[DFT (PBEsol)] CuS2O7 (P-1), under 3 GPa pressure (remark: doubtful: the gap is so narrow that the bands may be inverted): harmonic mean of the directional hole effective masses = 4.812 mₑ
[r2SCAN+D3(BJ)] CBrAs (R3m): harmonic mean of the directional hole effective masses = 1.071 mₑ
[DFT (PBEsol)] Li2MgSiS4 (I-4), +2% biaxial strain parallel to (001), zero out-of-plane strain (remark: doubtful): harmonic mean of the directional hole effective masses = 1.313 mₑ
[DFT (PBEsol)] Sc3Ga2N5 (I-4m2), ε_biax = -3.6% in the (001) plane: harmonic mean of the directional hole effective masses = 0.882 mₑ, energy relative to the unstrained structure = 21.09 meV/atom, mean in-plane normal stress in the tension-positive convention = -7.483 GPa
[PBEsol+D3] K5AgO2Se (P4/mmm), +2% [001] uniaxial strain, lateral dimensions fixed (remark: doubtful): harmonic mean of the directional hole effective masses = 2.295 mₑ
[WC] Sc2InSbO6 (R3): harmonic mean of the directional hole effective masses = 2.659 mₑ
[r2SCAN meta-GGA] Be4Mg2SeTe5 (Cm), under 2 GPa pressure (remark: doubtful): harmonic mean of the directional hole effective masses = 0.394 mₑ
[r2SCAN meta-GGA] Ca3In2O6 (I4/mmm): harmonic mean of the directional hole effective masses = 0.903 mₑ
[DFT (PBEsol)] rhombohedral BiFeO3, +3.6% [0001]/[11-20] shear strain: harmonic mean of the directional hole effective masses = 2.660 mₑ, largest local spin magnetic moment μ_spin = 3.515 μ_B, energy relative to the unstrained structure = 1.772 meV/atom, shear stress component = 1.296 GPa [experimental value: unstrained BiFeO3 (R3c): ordered moment = 3.8 μB (for Fe, approximate)]
[r2SCAN+D3(BJ)] HfSn3S8 (P3m1), at the lattice parameters of TiSn3S8: harmonic mean of the directional hole effective masses = 0.409 mₑ
[r2SCAN meta-GGA] CO2 (C222_1) (remark: doubtful): harmonic mean of the directional hole effective masses = 2.290 mₑ
[BLYP] Mg5ZnSe3Te3 (P3m1): harmonic mean of the directional hole effective masses = 0.369 mₑ
[DFT (PBEsol)] Hg2InAlCl4 (Cm): harmonic mean of the directional hole effective masses = 0.182 mₑ, Hill shear modulus = 3.47 GPa, Hill-averaged Young's modulus = 9.31 GPa, Poisson's ratio from the Hill-averaged bulk and shear moduli = 0.342, longitudinal wave speed cL in a polycrystal = 1.747 km/s, transverse wave speed cT in a polycrystalline solid = 0.857 km/s
[rSCAN] In2Al4As5Sb (P3m1): harmonic mean of the directional hole effective masses = 0.260 mₑ
[vdW-DF-C09] As2SSe2 (R-3m), +1.2% uniaxial deformation along [11-20] (remark: doubtful): harmonic mean of the directional hole effective masses = 0.354 mₑ
[HLE17] YCuF6 (R-3) (remark: doubtful): harmonic mean of the directional hole effective masses = 4.834 mₑ